Q: What does r²SCAN+rVV10 give for MgSn5O6 [P4mm] (+1.5% biaxial strain in the (001) plane)?
A: The reciprocal of the direction-averaged inverse hole effective mass is 1.417 m0.

Task: estimate the revPBE result for Sb2S2Te [I4/mmm] (remark: doubtful).
Answer: density of states within about 0.2 eV of the Fermi energy 0.138 states/eV per atom

Task: estimate the HSEsol result for a sheet of GeSb2Te4.
Answer: calculated band gap 1.07 eV

Q: What does SCAN give for AgCuGa2Se4 [I-4] (remark: doubtful: it includes the strain energy of another functional's geometry)?
A: The ΔHf is -0.49 eV per atom.

Q: What does RPBE give for Sc2O2S [I4/mmm]?
A: The C44 is -18.01 GPa.

Task: estimate the GGA-PBE result for CdCuS2 [R3m].
Answer: density of states within about 0.2 eV of the Fermi energy 0.527 states/eV per atom

Q: What does HSE give for a sheet of MoSeTe (on the lattice of HfSeTe) (remark: doubtful)?
A: The workfunction is 5.08 eV.

Task: estimate the rev-vdW-DF2 result for PbSnCl4 [R-3m].
Answer: crystallographic density Dx 4.311 g/cm^3, average nearest-neighbor distance 2.900 angstrom, a 4.332 angstrom and average distance from the Cl site to its 3 nearest neighbors 2.900 angstrom

Task: estimate the GGA-PBE result for DyZrV2Ga2 [Amm2].
Answer: ΔHf -0.22 eV per atom

Q: What does DFT-LDA give for Pb3SnSeTe3 [P4/mmm]?
A: The VRH shear modulus G is 31.50 GPa, the modulus of elasticity (Hill average) is 78.46 GPa, the C11 is 93.34 GPa, the C12 is 56.14 GPa, the C13 is 6.35 GPa and the C33 is 138.1 GPa.

Task: estimate the r²SCAN result for rutile titanium dioxide (-1.6% uniaxial strain along [001]) (remark: doubtful).
Answer: conduction-band effective mass 0.85 m0
Measurements on unstrained TiO2 (anatase, I41/amd) find an electron mass of 1 m_e (approximate).

Task: estimate the vdW-DF-cx result for LiMg6GaO8 [P4/mmm] (+2% uniaxial strain along [110], other dimensions held) (remark: doubtful).
Answer: reciprocal of the direction-averaged inverse hole effective mass 1.380 m0

Task: estimate the r²SCAN result for an isolated sheet of CdF2 (cadmium fluoride) (+3% biaxial strain in its plane).
Answer: ionisation energy 8.92 eV

Q: What does GGA-PBEsol give for TiIr2PtSi4 [Pm] (-2% uniaxial strain along [010])?
A: The cell volume per atom is 14.9 Å3/atom.

Q: What does DFT-LDA give for Zn4WO7 [F-43m] (-2% biaxial strain in the (111) plane)?
A: The mean in-plane stress (negative in compression) is -4.694 GPa.

Task: estimate the rev-vdW-DF2 result for GaGe2SbSe5 [P3m1].
Answer: ΔHf -0.30 eV per atom

Task: estimate the PET-OMAD-S (machine-learned potential) result for W2Ag [Fmmm].
Answer: ΔHf 0.38 eV per atom

Q: What does r²SCAN give for SnGe2Se3 [P4/mmm]?
A: The calculated band gap is 0.00 eV.

Task: estimate the GGA-PBEsol result for TaSb2VO10 [Amm2].
Answer: a 6.936 angstrom, cell parameter along the b axis 6.894 angstrom, cell length c 9.314 angstrom, crystallographic density Dx 4.739 g/cm^3, average nearest-neighbor distance 1.840 angstrom and shortest Sb–neighbor distance in the first coordination shell 1.886 angstrom

Q: What does SevenNet-0 (machine-learned potential) give for EuZnAlP2 [P21/m]?
A: The bulk modulus K is 69 GPa.

Task: estimate the non-SCC DFTB (tight binding) result for SiO2 (silica) [Ima2] (+1.6% biaxial strain in the (001) plane).
Answer: E(ε) − E(0) 3.719 meV atom⁻¹ and mean in-plane stress (negative in compression) 2.211 GPa

Q: What does SevenNet-0+D3(BJ) (machine-learned potential) give for P2Se3 (diphosphorus triselenide) [P21/c]?
A: The VRH shear modulus G is 6.67 GPa, the modulus of elasticity (Hill average) is 17.89 GPa and the Poisson's ratio (Voigt–Reuss–Hill average) is 0.341.

Task: estimate the GGA-PBEsol result for In2AlP3 [I-4m2].
Answer: calculated lowest direct band-gap energy E_dir 1.250 eV

Q: What does PET-MAD-S 1.6 (machine-learned potential) give for rock-salt TaC [Fm-3m] (+1.5% uniaxial strain along [001]) (remark: without LO-TO splitting)?
A: The top zone-centre optical mode is 520 cm-1.

Q: What does HSE give for Y3ScIn4B4N12 [P3m1]?
A: The calculated lowest direct band-gap energy E_dir is 1.221 eV.

Q: What does GGA-PBE give for Li2CdSiO4 [C2/m]?
A: The reciprocal of the direction-averaged inverse hole effective mass is 1.296 m0.

Task: estimate the DFT-LDA result for Na3AlP2 [C2/c] (-1.5% biaxial strain in the (001) plane).
Answer: reciprocal of the direction-averaged inverse hole effective mass 1.326 m0

Q: What does GGA-PBEsol give for CuAlNBr [I212121] (-1.6% biaxial strain in the (001) plane)?
A: The cell volume per atom is 15.9 Å3/atom.

Task: estimate the r²SCAN+SOC result for BiTaSe4 [Cmmm].
Answer: density of states within about 0.2 eV of the Fermi energy 0.174 states/eV per atom

Task: estimate the GGA-PBEsol result for Hf5SiN8 [R-3m] (at 15 GPa).
Answer: conduction-band effective mass 0.30 m0

Task: estimate the GGA-PBE result for an isolated sheet of Hf2ZrS2Se4 (-2% biaxial strain in its plane).
Answer: E(ε) − E(0) 8.865 meV atom⁻¹ and mean in-plane 2D stress (positive = tensile) -1.835 N/m

Task: estimate the GGA-PBEsol result for Ba2CuTe3 [P-6] (at 2 GPa).
Answer: cell volume per atom 43.2 Å3/atom